Calculated properties

Calculations on the neutral Al_Cu defect in PtCuAl4 (I422) (calculated in a cell of 24 atoms) with DFT (PBE) yield an electronic density of states near the Fermi level (within about 0.4 eV) of 0.369 states/eV per atom.

Calculations on Ru substituting for Fe in LaFe4Sb12 (Im-3) (25% Ru) with DFT (PBEsol) (remark: doubtful) yield an electronic density of states near the Fermi level (within about 0.4 eV) of 0.347 states/eV per atom and a DOS spin polarization near E_F of -24.18 %.

Calculations on the C_N defect (next to 3 Ti and 3 Zr) in ZrTi2Cr2N5 (R3m) (20% C doping) with DFT-LDA yield an electronic density of states near the Fermi level (within about 0.4 eV) of 0.546 states/eV per atom, a DOS spin polarization near E_F of 28.05 %, a total magnetization of the cell of 4.152 μB and a max. atomic spin moment m_s of 2.169 μB.

Calculations on the neutral V_Al defect in Mg7Al (P-6m2) (calculated in a cell of 48 atoms) with LAK yield an electronic density of states near the Fermi level (within about 0.4 eV) of 0.351 states/eV per atom.

Calculations on Ti5Al2C3 (R-3m) with DFT (PBE) yield an electronic density of states near the Fermi level (within about 0.4 eV) of 0.365 states/eV per atom.

With DFT (PBE), we obtain for TaWMo3P5 (P3m1) an electronic density of states near the Fermi level (within about 0.4 eV) of 0.400 states/eV per atom.

With DFT (PBEsol), we obtain for La2Pt3AuSi4 (C2) an electronic density of states near the Fermi level (within about 0.4 eV) of 0.406 states/eV per atom.

With PBE+D3(BJ), we obtain for a neutral Mg vacancy in LiMg (Amm2) (under -1.5% of biaxial strain in the (10-10) plane, 32-atom cell) an electronic density of states near the Fermi level (within about 0.4 eV) of 0.447 states/eV per atom.